Computed values

HfZrNbS6 (P3m1) (-1.2% (0001) biaxial strain) was studied in PBE+D3(BJ), where its lattice constant a equals 3.478 Å, its lattice constant c equals 17.23 Å, its density equals 5.105 g/cm³, its mean distance to the nearest neighbour equals 2.511 Å, its shortest distance from S to its first shell of neighbours equals 2.496 Å and its longest distance from S to its first shell of neighbours equals 2.528 Å. Pb5V4SnO15 (Cm) was studied in PBE+U, where its largest spin moment on one atom equals 1.040 μB. Within LDA, TiMoN2 (P4/mmm) is found to have a lowest optical phonon at the zone centre (negative if imaginary) of -225.2 cm⁻¹. Within vdW-DF-C09, Sc2Ge2Te5 (P-3m1) is found to have a theoretical smallest direct gap of 0.759 eV.